Calculated properties

Q: What does B3LYP give for rubidium hydroxide (RbOH) (P2_1/m) (+1.6% biaxial strain in the (001) plane)?
A: The calculated band gap is 4.94 eV.

Task: estimate the PBE+D3(BJ) result for ordered AuCl0.5Br0.5 (I4_1md) (-2.4% biaxial strain in the (001) plane).
Answer: calculated band gap 2.08 eV

Task: estimate the LDA result for Pb2HfSnO6 (P4/mmm) (at 4 GPa).
Answer: calculated band gap 2.44 eV

Q: What does PBEsol give for a sheet of Bi2SbAsSe3Te3 (-2% biaxial strain in its plane)?
A: The calculated band gap is 0.82 eV.

Task: estimate the GW (G₀W₀@PBE) result for GaAl2As3 (P3m1).
Answer: calculated band gap 1.79 eV

Task: estimate the PW91 result for Mo2Rh3 (P-3m1).
Answer: calculated band gap 0.00 eV

Q: What does PBEsol give for CoSbO4 (I-4m2) (+1.6% biaxial strain in the (100) plane, other dimensions held)?
A: The calculated band gap is 0.00 eV.

Task: estimate the HSE06@PBE result for antifluorite Rb2S (Fm-3m) (-2% biaxial strain in the (001) plane).
Answer: calculated band gap 2.93 eV